Within PET-OMat-S (machine-learned potential), Al$_{5}$P$_{3}$Sb$_{2}$ (space group I$\bar{4}$m2, No. 119) is found to have an elastic constant C44 of 45.08 GPa, a Poisson's ratio (Hill average) of 0.268, a Vickers hardness (empirical estimate) of 5.430 GPa, a longitudinal speed of sound in a polycrystal of 5.933 km/s, a transverse speed of sound in a polycrystal of 3.338 km/s and an elastic Debye temperature of 382.0 K. Within PET-OMAD-S (machine-learned potential), Al$_{6}$N$_{5}$P (space group P31m, No. 157) is found to have an elastic constant C44 of 86.01 GPa, a Poisson's ratio (Hill average) of 0.265, a longitudinal speed of sound in a polycrystal of 9.691 km/s, a transverse speed of sound in a polycrystal of 5.480 km/s and an elastic Debye temperature of 798.4 K. ScGa$_{2}$AlN$_{4}$ (space group P$\bar{4}$m2, No. 115) was studied in MACE-MPA-0 (machine-learned potential), where its elastic constant C44 equals 66.66 GPa, its Poisson's ratio (Hill average) equals 0.310, its longitudinal speed of sound in a polycrystal equals 7.179 km/s, its transverse speed of sound in a polycrystal equals 3.767 km/s and its elastic Debye temperature equals 547.1 K. Within MACE-MPA-0 (machine-learned potential), HfCoP (space group P-62m) is found to have an elastic constant C44 of 126.2 GPa, a Poisson's ratio (Hill average) of 0.313, a longitudinal speed of sound in a polycrystal of 5.654 km/s, a transverse speed of sound in a polycrystal of 2.947 km/s and an elastic Debye temperature of 411.4 K. Al$_{7}$P$_{5}$Sb$_{2}$ (space group R3m, No. 160) was studied in PBEsol, where its elastic constant C44 equals 33.13 GPa, its Poisson's ratio (Hill average) equals 0.283, its Vickers hardness (empirical estimate) equals 5.568 GPa, its longitudinal speed of sound in a polycrystal equals 6.302 km/s, its transverse speed of sound in a polycrystal equals 3.467 km/s and its elastic Debye temperature equals 406.3 K. CrPt$_{2}$Pd (space group P4/mmm, No. 123) was studied in MACE-MPA-0 (machine-learned potential), where its elastic constant C44 equals 120.2 GPa, its Poisson's ratio (Hill average) equals 0.307, its longitudinal speed of sound in a polycrystal equals 4.772 km/s, its transverse speed of sound in a polycrystal equals 2.516 km/s and its elastic Debye temperature equals 339.0 K. Ti$_{3}$IrCuIn$_{3}$ (space group P$\bar{6}$, No. 174) was studied in PET-MAD-S 1.6 (machine-learned potential), where its elastic constant C44 equals 73.73 GPa, its Poisson's ratio (Hill average) equals 0.275, its longitudinal speed of sound in a polycrystal equals 4.567 km/s, its transverse speed of sound in a polycrystal equals 2.543 km/s and its elastic Debye temperature equals 324.8 K. Within PBEsol, NaMgSb (space group F$\bar{4}$3m, No. 216) is found to have an elastic constant C44 of 20.77 GPa, a Poisson's ratio (Hill average) of 0.244, a longitudinal speed of sound in a polycrystal of 4.271 km/s, a transverse speed of sound in a polycrystal of 2.485 km/s and an elastic Debye temperature of 271.6 K. SrZnPt$_{2}$Sn (space group I$\bar{4}$m2, No. 119) was studied in PET-MAD-S 1.6 (machine-learned potential), where its elastic constant C44 equals 34.25 GPa, its Poisson's ratio (Hill average) equals 0.366, its longitudinal speed of sound in a polycrystal equals 3.561 km/s, its transverse speed of sound in a polycrystal equals 1.637 km/s and its elastic Debye temperature equals 197.4 K. Within PBEsol, CaCu2In (space group Fm-3m) is found to have an elastic constant C44 of 26.06 GPa, a Drude plasma energy (mean over directions) of 6.415 eV, a resistivity times mean free path, ρλ (mean over directions) of 9.916 10⁻¹⁶ Ω m², a Poisson's ratio (Hill average) of 0.345, a longitudinal speed of sound in a polycrystal of 4.000 km/s and a transverse speed of sound in a polycrystal of 1.945 km/s. Within PET-OMAD-S (machine-learned potential), PbZnSSe (space group P3m1, No. 156) is found to have an elastic constant C44 of 24.43 GPa, a Poisson's ratio (Hill average) of 0.305, a longitudinal speed of sound in a polycrystal of 3.521 km/s, a transverse speed of sound in a polycrystal of 1.865 km/s and an elastic Debye temperature of 213.0 K. Within SevenNet-0 (machine-learned potential), RuCuAl (space group P$\bar{3}$m1, No. 164) is found to have an elastic constant C44 of 23.66 GPa, a Poisson's ratio (Hill average) of 0.387, a longitudinal speed of sound in a polycrystal of 5.273 km/s, a transverse speed of sound in a polycrystal of 2.266 km/s and an elastic Debye temperature of 323.7 K.